## LaF3(0001), reaction La* + 3 F* + 2 Hhfac(g) → La vacancy + LaF(hfac)2(g) + 2 HF(g) at a top La atom (originally bonded to 9 F), 1.33 nm² cell
ωB97M-V//r²SCAN+rVV10 results
remark: r2SCAN+rVV10 missed its lab check on which materials etch
overall reaction energy per removed atom: 5.41 eV

## solid AgCl (Fm-3m), etch reaction AgCl(s) + NH3(g) → AgCl(NH3)(g)
HSE06-D3(BJ)//r²SCAN+rVV10 results
remark: only r2SCAN+rVV10 has a lab check's verdict
overall reaction energy per removed atom: 1.08 eV

## bare (010) face of beta-phase Ga2O3, reaction Ga* + 3 Hacac(g) → Ga vacancy holding 3 H + Ga(acac)3(g) at a top Ga atom (originally bonded to 3 O), 1.37 nm^2 surface supercell
ωB97M-V//r²SCAN+rVV10 results
remark: r2SCAN+rVV10 missed its lab check on which materials etch; the surface is metastable, as it has a lower form
overall reaction energy per removed atom: -4.07 eV

## CoCl2 (10-14), reaction Co* + 2 Cl* + HI(g) → Co vacancy + CoClI(g) + HCl(g) at a top Co atom (originally bonded to 5 Cl), 1.49 nm^2 surface supercell
rev-vdW-DF2//r²SCAN+rVV10 results
remark: r2SCAN+rVV10 missed its lab check on which materials etch
overall reaction energy per removed atom: 1.92 eV

## (100) crystal face of the δ form of ZnCl2, reaction Zn* + 2 Cl* + 2 C2H6(g) → Zn vacancy + Zn(C2H5)2(g) + 2 HCl(g) at a top Zn atom (originally bonded to 4 Cl), 1.82 nm^2 surface supercell
ωB97M-V//r²SCAN+rVV10 results
remark: r2SCAN+rVV10 missed its lab check on which materials etch
overall reaction energy per removed atom: 5.84 eV

## bulk LaCl3 (P63/m), etch reaction LaCl3(s) + 3 Hhfac(g) → La(hfac)3(g) + 3 HCl(g)
rev-vdW-DF2//r²SCAN+rVV10 results
remark: only r2SCAN+rVV10 has a lab check's verdict
overall reaction energy per removed atom: 1.89 eV

## amorphous GaF3, reaction Ga* + 3 F* + 2 Al(CH3)3(g) → Ga vacancy + GaF(CH3)2(g) + 2 AlF(CH3)2(g) at a top Ga atom (originally bonded to 5 F), 1.39 nm² cell
r²SCAN+rVV10 results
remark: this method missed its lab check on which materials etch; one site of one small amorphous model
overall reaction energy per removed atom: 0.39 eV

## fluorinated ZnO(10-10) in the wurtzite structure, 11.9×10¹⁴ F/cm², reaction Zn* + 2 F* + 2 H(Me2amd)(g) → Zn vacancy + Zn(Me2amd)2(g) + 2 HF(g) (Me2amd = N,N'-dimethylacetamidinate) at a top Zn atom (originally bonded to 4 F and 1 O), 1.34 nm^2 surface supercell
rev-vdW-DF2//r²SCAN+rVV10 results
remark: r2SCAN+rVV10 missed its lab check on which materials etch; the surface is metastable, as it has a lower form
overall reaction energy per removed atom: 2.27 eV